First-principles data

Experimentally, unstrained SiO2 (α-quartz, P3121) has an electronic permittivity of 2.4. According to GGA-PBEsol, rutile-type silicon dioxide (under uniaxial strain of +2.4% in the [110] direction) has a lowest q = 0 optical phonon frequency ν_opt (minus sign if imaginary) of 219.8 cm^-1 and a mean electronic dielectric constant ε∞ of 3.500.
According to LAK, cubic sodium thioantimonate has a directionally averaged hole effective mass (harmonic mean) of 1.069 m_0.
Measurements on Pt (Fm-3m) find a bulk modulus of 277 GPa (isothermal). According to MACE-MPA-0 (machine-learned potential), Pt in Fm-3m has a K0 of 250 GPa.
At the GGA-PBE level, CaSnSe2 in R-3m, No. 166 shows a crystallographic density Dx of 4.763 g cm⁻³, a ⟨dNN⟩ of 3.006 Å, a lattice parameter a of 4.259 Å, a length of lattice vector c of 21.09 Å and a ⟨d⟩ from the Ca site to its 6 NNs of 2.989 Å.
According to GGA-PBEsol, TiZrN2 in P-6m2, No. 187 has a net spin moment of 0.12 Bohr magnetons per atom.
At the PBE+D3 level, Al3PAsSb in Imm2, No. 44 shows a directionally averaged hole effective mass (harmonic mean) of 0.238 m_0.
According to optB88-vdW, Al3Ta3N8 in R-3m, No. 166 has a conduction-band effective mass of 0.40 m_0.
According to LDA, VSe2 in Pa-3 (remark: doubtful) has a net spin moment of 0.92 Bohr magnetons per atom.
In the lab, Si0.5Ge0.5 (alloy, amorphous) shows an optical gap of 1.43 eV (film, hydrogenated a-Si,Ge:H, about 50 at.% Ge, magnetron sputtered, Tauc plot). According to GW (G₀W₀@PBEsol), SiGe in P3m1, No. 156 has a calculated energy band gap of 0.87 eV.
At the Stillinger-Weber (force field) level, HgZnSe2 in P3m1, No. 156 (at a pressure of 1.5 GPa) shows a mean atomic volume of 24.7 Å^3/atom.
According to PBE0@PBE, a 2D slab of Sn2ZrPtS4Se4 (uniaxially strained in-plane by +1.5%, normal to a shortest lattice vector) has an E_vac − E_VBM of 6.74 eV.
According to MACE-MPA-0 (machine-learned potential), Na2NbOsO6 in R-3 has a K0 of 136 GPa.